First-principles data

We ran PET-OMat-S (machine-learned potential) on Re₃Ir in Pm-3m (-1% equibiaxial strain in (001)) and found that its volume is 14.7 Å³/atom.
We ran r2SCAN+D3(BJ) on CS₂ (carbon disulphide) in Pbcn (at 1.5 GPa) and found that its hole mass (harmonic mean over directions) is 0.942 m_e.
We ran r2SCAN on NaSr₂Fe₂N₃ in C2/c (-3% strain applied along the [100] axis) and found that its largest spin moment on one atom is 2.707 μB, its energy relative to the unstrained cell is 2.620 meV/atom and its uniaxial stress, positive in tension is -1.570 GPa.
When SrCu3Sn4O12 in Im-3 is calculated with vdW-DF2, the theoretical band gap is 0.34 eV.
We ran HSE06 on BaSnF₆ (barium hexafluorostannate) in Fm-3m (-0.8% equibiaxial strain in (111)) and found that its lattice constant a is 9.109 Å, its density is 3.253 g/cm³, its mean distance to the nearest neighbour is 2.050 Å, its shortest distance from Sn to its first shell of neighbours is 1.974 Å, its longest distance from Sn to its first shell of neighbours is 1.974 Å and its strain normal to the (111) plane is 1.247 %.
When ordered Cd₀.₇₅Hg₀.₂₅S₀.₅Se₀.₅ in R3m (+0.8% equibiaxial strain in (11-20)) is calculated with PBEsol, the volume is 26.9 Å³/atom.
We ran r2SCAN on Rb₂MgIBr₃ in Immm and found that its volume is 37.6 Å³/atom.
We ran LDA on TaW₃Se₈ in Imm2 and found that its density of states within about 0.4 eV of the Fermi level is 0.284 states/eV per atom.
We ran GLLB-SC on WAlO₄ in C2/m (+2% equibiaxial strain in (100)) (remark: doubtful) and found that its mean electron effective mass is 5.02 m_e.
When Hf₃S₅Te in P3m1 (+2.4% equibiaxial strain in (0001)) is calculated with r2SCAN+D3(BJ), the density of states within about 0.2 eV of the Fermi level is 0.163 states/eV per atom, the energy relative to the unstrained cell is 12.01 meV/atom and the mean in-plane stress, positive in tension is 3.481 GPa.
When BiVO4 in Cmcm is calculated with LDA (remark: doubtful: it includes the strain energy of another functional's geometry), the formation energy is -2.17 eV/atom.
We ran MACE-MPA-0 (machine-learned potential) on NiPd₂Sn₄ in Cm (-1.5% equibiaxial strain in (010)) and found that its energy relative to the unstrained cell is 3.211 meV/atom and its mean in-plane stress, positive in tension is -1.754 GPa.
When TaTi3Co12 in Immm (at 1.5 GPa) is calculated with EAM (force field) (remark: doubtful: it relaxed to a cell whose proportions differ from the given one's by over 8%), the volume is 12.5 Å³/atom.
When CaZn₂O₃ in I-4m2 is calculated with AM05, the formation energy is -1.79 eV/atom.
We ran WC on CsTaBr₆ (cesium hexabromotantalate(V)) in R-3 and found that its formation energy is -1.54 eV/atom.
When Cs₂BiF₆ in Fm-3m is calculated with SevenNet-0 (machine-learned potential), the shear modulus (Hill average) is 3.40 GPa, the Young's modulus (Hill average) is 9.04 GPa, the elastic constant C11 is 13.13 GPa, the elastic constant C12 is 6.70 GPa, the elastic constant C44 is 3.53 GPa and the Poisson's ratio (Hill average) is 0.330.